First-principles data

Ca2Pd5PtAl4 in Cmmm, #65 by DFT (PBEsol) -> G_VRH 62.53 GPa, VRH-averaged elastic modulus E 160.3 GPa, highest Γ-point phonon frequency of the simulation cell 399.1 1/cm, VRH Poisson's ratio 0.282, polycrystalline P-wave velocity 5.324 km s⁻¹, polycrystalline transverse sound velocity 2.933 km s⁻¹
GaAl3As2PBi in Cm by DFT (PBEsol) -> G_VRH 35.14 GPa, VRH-averaged elastic modulus E 89.33 GPa, highest Γ-point phonon frequency of the simulation cell 378.0 1/cm, formation energy referenced to the R3m phases of GaAl3P3Bi and GaAl3As3Bi 2.363 meV atom⁻¹, VRH Poisson's ratio 0.271, polycrystalline P-wave velocity 4.907 km s⁻¹
FrCsH2O2 in Cm by PET-MAD-S 1.6 (machine-learned potential) -> G_VRH 14.15 GPa, VRH-averaged elastic modulus E 34.86 GPa, formation energy referenced to the Cmc21 phases of FrHO and CsHO 9.308 meV atom⁻¹, VRH Poisson's ratio 0.232, polycrystalline P-wave velocity 2.695 km s⁻¹, polycrystalline transverse sound velocity 1.592 km s⁻¹
Ti6In2N in P4/mmm, #123 by PET-OMAD-S (machine-learned potential) -> G_VRH 50.08 GPa, VRH-averaged elastic modulus E 132.3 GPa, elastic stiffness c11 183.5 GPa, elastic stiffness c12 107.1 GPa, elastic stiffness c13 96.26 GPa, elastic stiffness c33 152.9 GPa
Ni4CuAg2 in Cmcm, #63 by EAM (force field) -> G_VRH 36.12 GPa, VRH-averaged elastic modulus E 98.02 GPa, highest Γ-point phonon frequency of the simulation cell 255.3 1/cm, formation energy referenced to the I4/mmm phases of Ni4Cu3 and Ni4Ag3 29.32 meV atom⁻¹, VRH Poisson's ratio 0.357, polycrystalline P-wave velocity 4.198 km s⁻¹
CuZn2Al in Pmmn by MACE-MPA-0 (machine-learned potential) -> G_VRH 27.37 GPa, VRH-averaged elastic modulus E 74.07 GPa, VRH Poisson's ratio 0.353, polycrystalline P-wave velocity 4.274 km s⁻¹, polycrystalline transverse sound velocity 2.035 km s⁻¹, Debye temperature (elastic) 283.4 K
La4PdSeSO in P-1, #2 by MACE-MPA-0 (machine-learned potential) -> G_VRH 27.76 GPa, VRH-averaged elastic modulus E 73.41 GPa, highest Γ-point phonon frequency of the simulation cell 246.3 1/cm, formation energy referenced to the P2/m phases of La4PdSeS2 and La4PdSeO2 38.93 meV atom⁻¹, VRH Poisson's ratio 0.322, polycrystalline P-wave velocity 3.990 km s⁻¹
CaZnO2 in Pnma by MACE-MPA-0 (machine-learned potential) -> G_VRH 54.38 GPa, VRH-averaged elastic modulus E 137.3 GPa, highest Γ-point phonon frequency of the simulation cell 579.0 1/cm, VRH Poisson's ratio 0.262, polycrystalline P-wave velocity 6.062 km s⁻¹, polycrystalline transverse sound velocity 3.442 km s⁻¹
RbNa2Bi in Pmmn, #59 by DFT (PBEsol) -> G_VRH 6.54 GPa, VRH-averaged elastic modulus E 16.47 GPa, VRH Poisson's ratio 0.260, polycrystalline P-wave velocity 2.314 km s⁻¹, polycrystalline transverse sound velocity 1.318 km s⁻¹, Debye temperature (elastic) 130.2 K
CsK2Br3 in Immm, #71 by PET-OMat-S (machine-learned potential) -> G_VRH 6.11 GPa, VRH-averaged elastic modulus E 15.68 GPa, VRH Poisson's ratio 0.283, polycrystalline P-wave velocity 2.613 km s⁻¹, polycrystalline transverse sound velocity 1.438 km s⁻¹, Debye temperature (elastic) 137.0 K
AgGa2AsS2 in F222, #22 by PET-OMat-S (machine-learned potential) -> G_VRH 25.98 GPa, VRH-averaged elastic modulus E 67.96 GPa, VRH Poisson's ratio 0.308, polycrystalline P-wave velocity 4.474 km s⁻¹, polycrystalline transverse sound velocity 2.356 km s⁻¹, Debye temperature (elastic) 276.4 K
CoNiCu in P4mm, #99 by MACE-MPA-0 (machine-learned potential) -> G_VRH 82.02 GPa, VRH-averaged elastic modulus E 214.0 GPa, elastic stiffness c11 311.5 GPa, elastic stiffness c12 81.12 GPa, elastic stiffness c13 147.0 GPa, elastic stiffness c33 272.9 GPa